First-principles data

VNb (Fd3̄m) by DFT (r2SCAN) (remark: without LO-TO splitting) -> maximum zone-center phonon frequency (no LO-TO splitting) 237 cm-1
BaBiO₂I (I4mm), +2.25% [100]/[001] shear strain by DFT (PBEsol) (remark: without LO-TO splitting) -> maximum zone-center phonon frequency (no LO-TO splitting) 393 cm-1
CdZn5SSe5 (Cm), +3.6% shear strain between [001] and [010] by DFT (PBEsol) (remark: without LO-TO splitting) -> maximum zone-center phonon frequency (no LO-TO splitting) 307 cm-1
AgBGeO4 (I-4) by DFT (PBEsol) (remark: without LO-TO splitting) -> maximum zone-center phonon frequency (no LO-TO splitting) 908 cm-1
Ba₂SrCaSb₂ (P4̄m2) by optB88-vdW (remark: without LO-TO splitting) -> maximum zone-center phonon frequency (no LO-TO splitting) 161 cm-1
LaPd₄Cu (Cmmm) by DFT (PBEsol) (remark: without LO-TO splitting) -> maximum zone-center phonon frequency (no LO-TO splitting) 267 cm-1
SnPtS₂Te₂ (P2/m), -3.6% strain along the [100] axis, no transverse cell relaxation by HSE06+D3(BJ) (remark: without LO-TO splitting) -> maximum zone-center phonon frequency (no LO-TO splitting) 326 cm-1
CdHg4Zn3Se8 (R3m) by Stillinger-Weber (force field) (remark: without LO-TO splitting) -> maximum zone-center phonon frequency (no LO-TO splitting) 318 cm-1